| formula | space group | system | theory | result |
|---|---|---|---|---|
| ZrMo2O8 | Pmn2_1, orthorhombic | +1% [010] uniaxial strain | Hartree-Fock | calculated direct gap E_g,dir 13.17 eV |
| Sc2InN3 | P21/m | - | M06-2X | calculated direct gap E_g,dir 5.223 eV |
| Mg2Al2S2Se3 | P-3m1, trigonal | - | HSE06+D3 | calculated direct gap E_g,dir 2.466 eV |
| Rb3K3TeS2Se3 | R3, rhombohedral | +0.75% [1-100] uniaxial strain | DFT-HSE06 | calculated direct gap E_g,dir 2.086 eV; strain-induced change in total energy 0.138 meV per atom; uniaxial stress σ (positive in tension) 0.158 GPa |
| In3GaAlP5 | Cm, monoclinic | - | DFT-HSE06 | calculated direct gap E_g,dir 1.977 eV |
| Al2BAs3 | I-4m2, tetragonal | - | TASK | calculated direct gap E_g,dir 1.529 eV |
| Ca2Cd3Se4Te | Cm, monoclinic | - | DFT-HSE06 | calculated direct gap E_g,dir 1.945 eV |
| HfSiO4 | P4/nbm, tetragonal | - | DD-PBE0 | calculated direct gap E_g,dir 6.496 eV |
| Al2PSb | P3m1, trigonal | -1.5% [11-20] uniaxial strain | WC | calculated direct gap E_g,dir 0.248 eV |
| Y3H3I2ClBr3 | Cm, monoclinic | with the lattice vectors of Ac3H3I2ClBr3 | rVV10 | calculated direct gap E_g,dir 3.030 eV |
| MgCd3S2Se2 | R3m | at 1.5 GPa | DFT-HSE06 | calculated direct gap E_g,dir 1.877 eV |
| CsRbSbF5 | Amm2 | +0.8% biaxial strain in the (100) plane | DFT (LDA) | calculated direct gap E_g,dir 4.676 eV |